Calculations on the (100) face of MgGa2SiN4 in I-42m (6.8 Å film) with PBEsol+D3(BJ) yield a work function of 5.7 eV.

With rVV10, we obtain for substitutional Fe on the Se site (site 1 of 2) in beta-selenious anhydride in Pmc2_1 (12.5% Fe) a net spin moment of the cell of 4 μB and a largest spin moment on one atom of 3.014 μB.

Calculations on substitutional Ir on the As site (site 3 of 4) in AsS2 in P2_1 (1 in 8) with r²SCAN-L yield a calculated widest gap near the Fermi level of 0.678 eV and a calculated gap between filled and empty levels of 0.678 eV.

With PET-OMat-S (machine-learned potential), we obtain for the (110) face of CaPtP (calcium platinum phosphide) in Pmc2_1 (3.8 Å film) a surface energy of 0.9 J/m2.

Calculations on the (010) face of ScTiGe4 (scandium titanium germanide) in Amm2 (7.5 Å film) with r²SCAN yield a surface energy of 1.5 J/m2.

Calculations on the neutral C self-interstitial in MgCO3 (magnesium carbonate) in P321 (45-atom cell, from the pure elements) with optB88-vdW (remark: doubtful: it includes the strain energy of another functional's geometry) yield a defect formation energy of 5.4 eV.

With r²SCAN+SOC, we obtain for substitutional Ba on the Rb site in Rb2Pt3Se4 (rubidium platinum selenide) in Fmmm (1 in 8) a substitution energy of -0.3 eV.

With r²SCAN, we obtain for a neutral H vacancy (1-fold site) in Sr2PtH4 (strontium platinum hydride) in I4/mmm (35-atom cell, from the pure elements) a defect formation energy of 1.6 eV.